Calculated properties

compound	space group	theory	bulk modulus K [GPa]
In3GaAs2Sb2	P3m1	PET-MAD-S 1.6 (machine-learned potential)	51
Al2TaNbO8	Cm	MACE-MPA-0+D3(BJ) (machine-learned potential)	173
Sn3Ge2SiN8	Pm	SevenNet-0 (machine-learned potential)	136
Zr2TiWSi8	C222	PET-MAD-S 1.6 (machine-learned potential)	140
Sr2ZrTiO6	Fm-3m	LDA+U	187
ordered Ga0.2Al0.8As	Imm2	PET-OMat-S+D3(BJ) (machine-learned potential)	72
Na2BaCdSb2	Pmc21	SevenNet-l3i5 (machine-learned potential)	23
WSiC2	R3m	SevenNet-l3i5 (machine-learned potential)	260
Fe6CoPtPd2Ni2	Cm	EAM (force field)	149
Mo4S5TeSe2	Pm	PET-MAD-S 1.6+D3(BJ) (machine-learned potential)	46
GaAl3AsSb3	R3m	DFT-PBE	51
Ba2HfTaO6	P4/mmm	DFT-PBE	168
Mg2LiNi3In2	P-4m2	SevenNet-l3i5 (machine-learned potential)	88
Ge3Sn2SiN8	C2	PET-MAD-S 1.6 (machine-learned potential)	185
Ti2Cu12AlNi	Fmm2	EAM (force field)	75
ordered Ga0.8Al0.2P	R3m	MACE-MPA-0 (machine-learned potential)	83